First-principles data

DFT (PBEsol) predicts that GdScCu4 [Pmna] (2 + 2 superlattice) has a bulk modulus of 99 GPa.
DFT (r2SCAN) predicts that Au₈CuAgIn₂ [Pmmm] (1/1 superlattice) has a density of 15.43 g/cm³, a mean distance to the nearest neighbour of 2.833 Å, a lattice constant a of 4.825 Å, a lattice constant b of 4.831 Å, a lattice constant c of 9.125 Å and a mean distance from Ag to its 10 nearest neighbours of 2.916 Å.
DFT (r2SCAN) gives CdTeSe₂ [C2/m] a density of states within about 0.4 eV of the Fermi level of 0.137 states/eV per atom.
hybrid DFT (HSE06) predicts that HfTaTeSSe₂ [Pm] (2/2 superlattice) has a density of states within about 0.4 eV of the Fermi level of 0.361 states/eV per atom.
DFT (r2SCAN) predicts that MoPtSi [Pnma] has an energy of formation of -0.50 eV per atom.
DFT (PBEsol) predicts that CeAgOS [P4/nmm] has a net moment of 0.25 μB per atom.
DFT (PBEsol) predicts that Rb2Al2BiAsH2 [Pc] (2 + 2 superlattice) has a mean electron mass of 0.12 electron masses.
PBEsol+DMFT gives TaCo2 [Fd-3m] a largest lasting moment of a d shell in the paramagnet of 0.235 μB, a largest instantaneous moment of a d shell of 1.476 μB and a mass enhancement of the quasiparticles of 1.361.